Computed values

| crystal | symmetry | system | method | volume per atom [Å3/atom] |
|---|---|---|---|---|
| orthorhombic In<sub>2</sub>O<sub>2</sub>ClBr | Pmm2 | - | r²SCAN+D3(BJ) | 20.4 |
| monoclinic Al<sub>6</sub>CuRu<sub>2</sub> | C2/c | uniaxial [010] strain of -0.5% | HSE06 hybrid DFT | 16.5 |